Computed values

We ran r2SCAN on Au_Si-C_i in silicon (total spin moment of 2 μB in the +1 charge state and 1 μB in the 0 charge state) (remark: the same atoms are lower as another defect; the spin is unsure) and found that its mass-weighted displacement ΔQ between the charge states (+1/0) is 1.32 amu^½ Å and its largest displacement of an atom between the charge states (+1/0) is 0.08 Å. When Va_C-Va_C in cubic diamond (carbon) (total spin moment of 1 μB in the -1 charge state and 0 μB in the -2 charge state) is calculated with HSE06 (remark: the spin is unsure; may be a broken-symmetry spin state), the mass-weighted displacement ΔQ between the charge states (-1/-2) is 0.34 amu^½ Å and the largest displacement of an atom between the charge states (-1/-2) is 0.04 Å. When the point defect Pt_i in alpha-alumina (No. 167) (total spin moment of 1 μB in the +1 charge state and 0 μB in the 0 charge state) is calculated with HSE06, the mass-weighted displacement ΔQ between the charge states (+1/0) is 11.60 amu^½ Å and the largest displacement of an atom between the charge states (+1/0) is 0.73 Å. When Al_Si-Si_N in β-silicon nitride (at the N site with 3 Si neighbors (average distance 1.73 Å), spin moment 1 μB in the +3 charge state and 0 μB in the +2 charge state, with the +3 charge state in a metastable structure) is calculated with HISS (remark: it has rearranged away from the named sites; one charge is never the lowest (negative U)), the mass-weighted displacement ΔQ between the charge states (+3/+2) is 1.42 amu^½ Å and the largest displacement of an atom between the charge states (+3/+2) is 0.12 Å.